Simulation summary

[DFT (r2SCAN)] cubic LiTiIrSn in F-43m, cubic: E_f = -0.76 eV atom⁻¹
[DFT (r2SCAN)] orthorhombic IrAl2 in Immm, orthorhombic: E_f = -0.83 eV atom⁻¹
[r²SCAN+SOC] orthorhombic HfV3CN3 in Amm2, orthorhombic (remark: doubtful: it includes the strain energy of another functional's geometry): E_f = -1.17 eV atom⁻¹
[DFT-PBEsol] orthorhombic KBiTi2O6 in Pmm2, orthorhombic: E_f = -2.53 eV atom⁻¹
[PBEsol+D3(BJ)] GaAlSeS in P3m1: E_f = -0.70 eV atom⁻¹
[vdW-DF-cx] orthorhombic Ba4SbBr5 in Immm, orthorhombic: E_f = -2.27 eV atom⁻¹
[r²SCAN+D3(BJ)-ATM] monoclinic Hf2ZrS2Se2Te2 in C2/m, monoclinic: E_f = -1.47 eV atom⁻¹
[DFT (LDA)] Ta4Zr2C3 in P3m1: E_f = -0.61 eV atom⁻¹
[PET-OMat-S (machine-learned potential)] tetragonal Pb4HgS3Se2 in I4mm, tetragonal: E_f = -0.44 eV atom⁻¹
[r²SCAN+SOC] rhombohedral Sn5SSe3Te in R3m, rhombohedral (remark: doubtful: it includes the strain energy of another functional's geometry): E_f = -0.37 eV atom⁻¹
[DFT (r2SCAN)] trigonal GaSbTeO6 in P312, trigonal: E_f = -1.12 eV atom⁻¹
[DFT (LDA)] cubic Ba2ZrTaO6 in Fm-3m, cubic: E_f = -3.50 eV atom⁻¹
[WC] cubic Cs3OI in Pm-3m, cubic: E_f = -1.30 eV atom⁻¹
[DFT (r2SCAN)] tetragonal CaAuAl in P4/nmm, tetragonal: E_f = -0.71 eV atom⁻¹
[DFT (r2SCAN)] BaRh2Ga3 in P6/mmm: E_f = -0.55 eV atom⁻¹
[DFT-PBEsol] Au3Cu in P4/mmm: E_f = -0.04 eV atom⁻¹; vs measured: Au3Cu (phase not stated): formation enthalpy = -16.1 kJ/mol (298 K)